Task: estimate the r²SCAN result for Mg4Au2Ga3 (P-1).
Answer: volume-normalized absorption cross section of a small nanosphere in water (400–700 nm) 11 μm²/μm³ and volume-normalized absorption cross section of a small nanosphere in water (700–1350 nm) 2.8 μm²/μm³

Q: What does r²SCAN give for Hf3CBi (Cmcm)?
A: The volume-normalized absorption cross section of a small nanosphere in water (400–700 nm) is 16 μm²/μm³ and the volume-normalized absorption cross section of a small nanosphere in water (700–1350 nm) is 6.1 μm²/μm³.

Q: What does r²SCAN give for Mg$_2$IrAu (Fm-3m)?
A: The volume-normalized absorption cross section of a small nanosphere in water (400–700 nm) is 21 μm²/μm³ and the volume-normalized absorption cross section of a small nanosphere in water (700–1350 nm) is 3.7 μm²/μm³.

Task: estimate the r²SCAN result for Sc$_2$Co$_3$Al (P6$_3$/mmc).
Answer: volume-normalized absorption cross section of a small nanosphere in water (400–700 nm) 16 μm²/μm³ and volume-normalized absorption cross section of a small nanosphere in water (700–1350 nm) 4.4 μm²/μm³

Q: What does r²SCAN give for Ca$_3$Zn$_2$In$_4$ (C2/m)?
A: The volume-normalized absorption cross section of a small nanosphere in water (400–700 nm) is 18 μm²/μm³ and the volume-normalized absorption cross section of a small nanosphere in water (700–1350 nm) is 2.9 μm²/μm³.

Task: estimate the r²SCAN result for CaLaGa$_2$ (Amm2).
Answer: volume-normalized absorption cross section of a small nanosphere in water (400–700 nm) 20 μm²/μm³ and volume-normalized absorption cross section of a small nanosphere in water (700–1350 nm) 6.1 μm²/μm³

Q: What does r²SCAN give for TaNb$_2$Ru (P4/mmm)?
A: The volume-normalized absorption cross section of a small nanosphere in water (400–700 nm) is 11 μm²/μm³ and the volume-normalized absorption cross section of a small nanosphere in water (700–1350 nm) is 3.5 μm²/μm³.

Task: estimate the r²SCAN result for Ti5InSb2 (I4/mcm).
Answer: volume-normalized absorption cross section of a small nanosphere in water (400–700 nm) 15 μm²/μm³ and volume-normalized absorption cross section of a small nanosphere in water (700–1350 nm) 5.8 μm²/μm³

Task: estimate the r²SCAN+rVV10 result for AgTeBr$_4$ (Cccm).
Answer: volume-normalized absorption cross section of a small nanosphere in water (400–700 nm) 42 μm²/μm³ and volume-normalized absorption cross section of a small nanosphere in water (700–1350 nm) 7.1 μm²/μm³

Task: estimate the r²SCAN result for ScRhPtSn (F-43m).
Answer: volume-normalized absorption cross section of a small nanosphere in water (400–700 nm) 15 μm²/μm³ and volume-normalized absorption cross section of a small nanosphere in water (700–1350 nm) 9.1 μm²/μm³

Q: What does r²SCAN give for TbNiB$_4$ (I4/mmm)?
A: The volume-normalized absorption cross section of a small nanosphere in water (400–700 nm) is 18 μm²/μm³ and the volume-normalized absorption cross section of a small nanosphere in water (700–1350 nm) is 6.0 μm²/μm³.

Q: What does r²SCAN give for ZrAgZn17 (R3m)?
A: The volume-normalized absorption cross section of a small nanosphere in water (400–700 nm) is 8.5 μm²/μm³ and the volume-normalized absorption cross section of a small nanosphere in water (700–1350 nm) is 3.1 μm²/μm³.

Q: What does r²SCAN give for Yb3Ag2Al7 (R-3m)?
A: The volume-normalized absorption cross section of a small nanosphere in water (400–700 nm) is 13 μm²/μm³ and the volume-normalized absorption cross section of a small nanosphere in water (700–1350 nm) is 5.2 μm²/μm³.

Task: estimate the r²SCAN result for ZrAg$_9$ (C2/m).
Answer: volume-normalized absorption cross section of a small nanosphere in water (400–700 nm) 16 μm²/μm³ and volume-normalized absorption cross section of a small nanosphere in water (700–1350 nm) 4.4 μm²/μm³

Task: estimate the r²SCAN result for V4AlC2As (P-6m2).
Answer: volume-normalized absorption cross section of a small nanosphere in water (400–700 nm) 13 μm²/μm³ and volume-normalized absorption cross section of a small nanosphere in water (700–1350 nm) 4.4 μm²/μm³

Task: estimate the r²SCAN result for SrAu2Ga5 (Immm).
Answer: volume-normalized absorption cross section of a small nanosphere in water (400–700 nm) 12 μm²/μm³ and volume-normalized absorption cross section of a small nanosphere in water (700–1350 nm) 3.5 μm²/μm³

Q: What does r²SCAN give for KPtSn3 (I4mm)?
A: The volume-normalized absorption cross section of a small nanosphere in water (400–700 nm) is 19 μm²/μm³ and the volume-normalized absorption cross section of a small nanosphere in water (700–1350 nm) is 5.7 μm²/μm³.

Task: estimate the r²SCAN result for Pd2Ag3Au (P-3m1).
Answer: volume-normalized absorption cross section of a small nanosphere in water (400–700 nm) 24 μm²/μm³ and volume-normalized absorption cross section of a small nanosphere in water (700–1350 nm) 4.8 μm²/μm³

Task: estimate the r²SCAN result for SrNiZn$_2$Ga (P4/mmm).
Answer: volume-normalized absorption cross section of a small nanosphere in water (400–700 nm) 12 μm²/μm³ and volume-normalized absorption cross section of a small nanosphere in water (700–1350 nm) 5.7 μm²/μm³

Task: estimate the r²SCAN result for LiSn (P2/m).
Answer: volume-normalized absorption cross section of a small nanosphere in water (400–700 nm) 13 μm²/μm³ and volume-normalized absorption cross section of a small nanosphere in water (700–1350 nm) 3.4 μm²/μm³

Q: What does r²SCAN give for La$_2$RuIr$_3$Ga$_4$ (P-4m2)?
A: The volume-normalized absorption cross section of a small nanosphere in water (400–700 nm) is 15 μm²/μm³ and the volume-normalized absorption cross section of a small nanosphere in water (700–1350 nm) is 4.2 μm²/μm³.

Task: estimate the r²SCAN+rVV10 result for RbCd$_4$As$_3$ (R-3m).
Answer: volume-normalized absorption cross section of a small nanosphere in water (400–700 nm) 7.6 μm²/μm³ and volume-normalized absorption cross section of a small nanosphere in water (700–1350 nm) 2.4 μm²/μm³

Task: estimate the r²SCAN result for LaRhIn$_2$ (Cmcm).
Answer: volume-normalized absorption cross section of a small nanosphere in water (400–700 nm) 14 μm²/μm³ and volume-normalized absorption cross section of a small nanosphere in water (700–1350 nm) 6.4 μm²/μm³

Q: What does r²SCAN give for Sr$_2$Rh$_4$Sn$_3$ (Cmce)?
A: The volume-normalized absorption cross section of a small nanosphere in water (400–700 nm) is 21 μm²/μm³ and the volume-normalized absorption cross section of a small nanosphere in water (700–1350 nm) is 5.5 μm²/μm³.